Calculated properties

[HSE06+D3(BJ)] HfSnSe₄ (No. 10), same cell size and shape as HfTiSe₄ (remark: doubtful): computed electronic band gap = 0.31 eV
[HSE06 hybrid DFT] Ga₂Al₂N₃P (No. 35) (remark: doubtful): hole conductivity effective mass (directional harmonic mean) = 0.516 m₀
[r2SCAN meta-GGA] Cu₂Ni (No. 63): volume = 11.1 Å³/atom
[PET-OMat-S+D3(BJ) (machine-learned potential)] CH₃Cl (No. 36), P = 3 GPa (remark: without LO-TO splitting): maximum zone-center phonon frequency (no LO-TO splitting) = 3124 cm⁻¹
[MS1] LiSnF3 (R3m): computed electronic band gap = 4.05 eV
[r2SCAN meta-GGA] W₆SiAs (No. 200), same cell size and shape as V₆SiAs: e-ph coupling constant = 0.471, mean free path le of conduction electrons at room temperature = 8.607 nm
[r2SCAN meta-GGA] Cu2In (Cmcm) (remark: without LO-TO splitting): maximum zone-center phonon frequency (no LO-TO splitting) = 215 cm⁻¹
[GGA-PBEsol] In₄GaAsSb₄ (No. 160) (remark: without LO-TO splitting): maximum zone-center phonon frequency (no LO-TO splitting) = 205 cm⁻¹